First-principles data

PBEsol predicts that CoCuAl2 (space group P4/mmm) has a N(E) within ~0.2 eV of E_F of 0.429 states/eV per atom, an average v_F of 5.139 10⁵ m/s, an electron spin polarization in an energy window around E_F of 2.03 % and a maximum atom-resolved spin moment of 0.388 μB. PBEsol predicts that W2GeSi (space group P-6m2) has an elastic Debye temperature θ_D of 403.7 K. PW91 gives SrAl2B2Se7 (space group R32) (remark: doubtful) a harmonic average of the effective mass of holes over crystal directions of 4.456 m0. PBE+D3(BJ) predicts that TaSnS2Se2 (space group P-6m2) has a formation energy of -0.54 eV per atom.